Computed values

a-InGaZnO<sub>4</sub>, O atom (bonded to 1 Ga and 2 Zn; 3.74 Å from the defect) at an O vacancy (charge 0; the missing O was bonded to 1 Ga and 2 Zn; nearest metals Zn at 1.8 Å, Zn at 2.4 Å, Ga at 3.5 Å, Zn at 3.6 Å and Zn at 3.6 Å) / r²SCAN (remark: such values missed their lab check; a learned potential made the glass; it may ionize in a larger cell; includes a lasting rearrangement of the glass) / quadrupole coupling C_Q of ¹⁷O: -4.01 MHz / field-gradient asymmetry η: 0.72